Computed values

Compound, Symmetry, System, Functional, Cleavage energy Ecl [J/m^2]
BiSb5Se3Te6, "Cm, #8", "sheet, number of layers: 1", PET-OMAD-S+D3(BJ) (machine-learned potential), 0.7
VAsBr, "P3m1, #156", "sheet, number of layers: 1", PBE+D3(BJ), 0.7
Ga2SeS, "P3m1, #156", "sheet, 3-layer slab", DFT (LDA), 0.2
B4N3P, "R-3m, #166", "sheet, 5-layer slab", r2SCAN+D3(BJ), 0.3
Bi3AsSe6, "Cm, #8", "sheet, number of layers: 1", MACE-MPA-0+D3(BJ) (machine-learned potential), 0.3
antimony selenide, "Pnma, #62", "sheet, 3-layer slab", PBE+D3, 0.4
TaSSe, R3m, "sheet, 2 layers", PBE+D3(BJ), 0.6
CdI2-type ferrous chloride, -, "sheet, 3-layer slab", rev-vdW-DF2, 0.2